DFT results

Al4 As5 In8 P6 Sb1 [Cm] was studied in r2SCAN meta-GGA, where its formation energy equals -0.4 eV/atom. CaHfBr6 [Pmma] was studied in SevenNet-0+D3(BJ) (machine-learned potential), where its formation energy equals -1.8 eV/atom. Al3 Mo5 [I4/mcm] was studied in PET-MAD-S 1.6 (machine-learned potential), where its formation energy equals -0.2 eV/atom. Within HSE06 hybrid DFT, Al1 Rh2 Ti1 [I4/mmm] (remark: doubtful: it includes the strain energy of another functional's geometry) is found to have a formation energy of -1.3 eV/atom. Within AM05, Ga5 In1 S2 Te4 [Cm] (remark: doubtful: it includes the strain energy of another functional's geometry) is found to have a formation energy of -0.4 eV/atom. Hf1 S6 V1 Zr1 [R3] was studied in rVV10, where its formation energy equals -1.4 eV/atom. Au1 In3 Zr4 [P4/mmm] was studied in r2SCAN meta-GGA, where its formation energy equals -0.5 eV/atom. Ag3 In1 [P63/mmc] was studied in DFT-LDA (remark: doubtful: it includes the strain energy of another functional's geometry), where its formation energy equals -0.1 eV/atom. Cu2 Mn1 Zn2 Zr1 [Imm2] was studied in r2SCAN meta-GGA, where its formation energy equals -0.2 eV/atom. Co2 Ge4 Nb1 Ni2 W3 [Pm] was studied in r2SCAN meta-GGA, where its formation energy equals -0.1 eV/atom. Ag1 Ga1 Zn1 [I4mm] was studied in DFT (PBEsol), where its formation energy equals 0.0 eV/atom. Ba2AgB2S6 [C2/m] was studied in HSE06 hybrid DFT (remark: doubtful: it includes the strain energy of another functional's geometry), where its formation energy equals -1.1 eV/atom. Al3 Cu2 Rh1 Zr3 [P-62m] was studied in r2SCAN meta-GGA, where its formation energy equals -0.6 eV/atom. Sc2S3 [R-3c] was studied in r2SCAN meta-GGA, where its formation energy equals -2.2 eV/atom. Experimentally, Sc2S3 (Fddd) has a formation enthalpy of -1171.5 kJ/mol, or -2.4284 eV/atom (298 K). NbZrTi2As2 [Cmcm] was studied in DFT (PBEsol), where its formation energy equals -0.9 eV/atom. Within HSE06 hybrid DFT, Ga1 O8 Ru1 Sr4 [Cmmm] (remark: not the ground state) is found to have a formation energy of -2.3 eV/atom. Within DFT (PBEsol), Rb2Be8As5P [P2/m] is found to have a formation energy of -0.2 eV/atom. Cu1 In2 Sn2 [C2/c] was studied in DFT (PBEsol), where its formation energy equals 0.0 eV/atom. Within r2SCAN meta-GGA, Al1 Li1 Se4 Sn1 [Imma] is found to have a formation energy of -0.9 eV/atom. Within DFT-LDA, Hf2NiC [Cmcm] (remark: doubtful: it includes the strain energy of another functional's geometry) is found to have a formation energy of -0.7 eV/atom. AgGaO2 [Pna21] was studied in DFT-LDA (remark: doubtful: it includes the strain energy of another functional's geometry), where its formation energy equals -1.4 eV/atom. Within MS-PBEl, LaPdSi [I41md] (remark: doubtful: it includes the strain energy of another functional's geometry) is found to have a formation energy of -0.9 eV/atom. Within PET-OMat-S (machine-learned potential), Ag2 Al8 Cu2 Ni3 Pt1 [Fmm2] is found to have a formation energy of -0.3 eV/atom. Within HSE06 hybrid DFT, As1 La1 S1 Sr1 [R3m] is found to have a formation energy of -2.0 eV/atom.